Calculated properties

formula	symmetry	system	method	remark	result
hexagonal AlN	P63mc, no. 186	sulfur on the nitrogen sublattice at a threading edge dislocation with b = 1/3⟨11-20⟩, Burgers vector 1/3⟨11-20⟩, line along [0001], glide plane (1-100), core structure: 4 ring, one defect per 10.0 Å of line	r²SCAN	not checked against measurements	ε(+1/0) − E_VBM,bulk at the core 2.71 eV
cubic InP	F-43m, no. 216	substitutional Ge on the P site at the In-core 30° Shockley partial, Burgers vector 1/6⟨112⟩, line along ⟨110⟩, glide plane (111), core structure: glide set, with its core atoms paired along the line, one defect per 16.7 Å of line	HSE06 on r²SCAN geometries	not checked against measurements; includes the potential of a charged line, which depends on the cell	ε(+1/-1) − E_VBM,bulk at the core 1.08 eV